Calculated properties

initially bare 4H-SiC(11-20) slab + 11.2 H nm⁻², 1.07 nm² cell by r²SCAN+rVV10 (remark: from a provisional projection) → ICOHP_avg,before of retained Si–C back bonds for surface Si that ends up bonded to 1 added H -8.52 eV, average Si-C back-bond ICOHP after surface modification (unbroken bonds, surface Si with 1 added H) -7.08 eV